When a (001) slab of KAgF$_3$ (potassium silver fluoride) (Pnma) (film thickness 12.0 Å) is calculated with r2SCAN (remark: doubtful: the cells may differ in a second way, such as a distortion that only some of them made, so their differences needn't come from the stated change), the WF is 6.26 eV.
We ran PBEsol on the (0001) surface of Pd3Ni (P63/mmc) (4.4 Å film) and found that its WF is 5.27 eV.
We ran HSE06 on a (110) slab of Ag-Al compound Ag$_5$Al$_4$ (I4/mmm) (film thickness 12.3 Å) and found that its WF is 4.42 eV.
We ran r2SCAN on a (11$\bar{2}$0) slab of Ba-Sr-Pd-Al compound BaSrPdAl (R3m) (film thickness 11.0 Å) and found that its WF is 2.67 eV.
When a (101) slab of Cu-Sn compound CuSn$_4$ (P4/nbm) (film thickness 6.4 Å) is calculated with r2SCAN+SOC, the WF is 4.24 eV.
When the (100) surface of La2YNi2B2N3 (I4/mmm) (5.5 Å film) is calculated with HSE06, the WF is 2.63 eV.
When a (010) slab of Y-Au-Ga compound Y$_3$Au$_4$Ga$_2$ (C2/m) (film thickness 9.0 Å) is calculated with PBEsol, the WF is 4.08 eV.
When a slab model of the (001) surface of Ni$_3$Bi$_2$Te$_2$ (nickel bismuth telluride) (thickness t ≈ 12 Å (ordered-cell indices), P substitution at the outermost Bi sites) is calculated with PBEsol, the WF is 4.72 eV.
When a (001) slab of Sc$_2$TiMnSi$_2$ (scandium titanium manganese silicide) (P$\bar{4}$m2) (film thickness 14.1 Å) is calculated with LDA (remark: doubtful), the WF is 3.06 eV.
When a (111) slab of Fe$_2$Rh$_6$B (iron rhodium boride) (Fm$\bar{3}$m) (film thickness 4.5 Å) is calculated with r2SCAN, the WF is 4.98 eV.
We ran HSE06 on the (110) surface of HfZrAg (P4/mmm) (9.0 Å film) and found that its WF is 3.83 eV.
We ran HSE06 on In$_4$GeS$_3$(100) (I4/mmm) (film thickness 8.4 Å) and found that its WF is 4.11 eV.